Computed values

compound & space group & case & method & distance from tin to the furthest atom in its first coordination sphere [Å] & out-of-plane strain normal to (100) [%] \\
\hline
orthorhombic ordered PbGe0.75Sn0.25 & Cmm2, no. 35 & +3% isotropic strain within the (100) plane & r2SCAN meta-GGA & 2.948 & -3.739 \\